* Ca3Zn3In8 (space group Immm): DFT-r2SCAN plasma frequency 4.26 eV, rms Fermi velocity 7.15 ×10⁵ m/s, resistivity times mean free path 20.6 ×10⁻¹⁶ Ω m², lowest plasma frequency 4.18 eV, highest plasma frequency 4.33 eV, resistivity times mean free path along best axis 19.2 ×10⁻¹⁶ Ω m²